Calculated properties

[r2SCAN+rVV10] Cs2NaNbS4 in I-42m: ε(0) = 7.4
[r2SCAN+rVV10] LaTeCl in Pnma: ε(0) = 16.4
[r²SCAN] K3Sc2V3O12 in C2/c: ε(0) = 11.3
[r²SCAN] CdF6Pb2 in Immm: ε(0) = 19.1
[r2SCAN+rVV10] KNbSe2 in P-6m2: ε(0) = 12.8
[r²SCAN] ordered Zr0.875Ti0.125O2 in P1: ε(0) = 29.1
[r2SCAN+rVV10] LiScSe2 in R-3m: ε(0) = 19.4
[r²SCAN] ordered Na0.5Li0.5NbO3 in Pc: ε(0) = 35.6